Computed values

Ir dissolved interstitially in a-SiCN:H with 21% H (in charge state -1, EF = (E_VBM + E_CBM)/2, averaged over the most favourable site per cell) was studied in PBEsol on r2SCAN geometries (remark: not checked against measurements; the glass is a bond-switching model; the guest binds to a flaw of the glass in some cells; the glass settled further in some cells), where its incorporation energy with respect to bulk Ir equals 0.37 eV and its formation energy with μ_Ir set to the energy of an isolated Ir atom equals -8.01 eV.